Calculated properties

2H-WTe2 [P63/mmc] was studied in r2SCAN+D4, where its lattice thermal conductivity along a at 300 K by the Boltzmann equation in r2SCAN equals 23.93 W/(m K), its lattice thermal conductivity along b at 300 K by the Boltzmann equation in r2SCAN equals 23.93 W/(m K), its lattice thermal conductivity along c at 300 K by the Boltzmann equation in r2SCAN equals 1.50 W/(m K), its share of the heat-carrying phonons' scattering that is by four-phonon collisions at 300 K by the Boltzmann equation in r2SCAN equals 4.0 %, its free path beyond which half of the heat is carried at 300 K by the Boltzmann equation in r2SCAN equals 111.1 nm and its mean lattice thermal conductivity with one isotope of each element at 300 K by the Boltzmann equation in r2SCAN equals 16.88 W/(m K). Within PBEsol, Cd7Ag [P-6m2, no. 187] is found to have a shear modulus of 26 GPa and a Young's modulus of 69 GPa. AlTi2Ge3 [Amm2, no. 38] was studied in r2SCAN+rVV10, where its density equals 6.01 g/cm³, its energy above competing phases equals -11 meV/atom, its cohesive energy equals 4.80 eV/atom and its states at Fermi level equals 0.30 per eV per atom. SnIn2Te [I-42d, no. 122] was studied in HSE06, where its theoretical least direct gap equals 0.23 eV. Within ensemble Monte Carlo (on r2SCAN's valleys corrected by HSE06), Zn2SrO3 [Immm, no. 71] (remark: still rising where the simulation ends) is found to have a maximum drift velocity of electrons of 2.12 10⁷ cm/s. Within r2SCAN+rVV10, orthorhombic NdBO3 is found to have a formation energy of -3.35 eV/atom. TaNi6In [P63/mmc] was studied in r2SCAN, where its volume equals 12.2 Å³/atom. the SnNbTi2(110) surface [Cmcm, no. 63] was studied in r2SCAN, where its surface energy equals 1.61 J/m2. Within r2SCANh, Ta5NaRb4O15 [Pm, no. 6] is found to have a volume of 13.0 Å³/atom. In3ScS6 [I4_1/amd, no. 141] (temperature: 900, bands: hse06, carriers: holes, doping: 19) was studied in derived from AMSET without the carriers' screening of phonons (r2SCAN's bands fitted to HSE06's, with spin-orbit coupling), and from the phonons' Boltzmann equation (r2SCAN+rVV10), where its peak figure of merit with holes at 900 K for the lattice scaled from 300 K equals 0.347. Within r2SCAN, the AlMoFe2(110) surface [Fm-3m, no. 225] is found to have a surface energy of 2.27 J/m2. Within r2SCAN, the Ta4Li2O11(01-12) surface [R-3c, no. 167] is found to have a surface energy of 1.08 J/m2.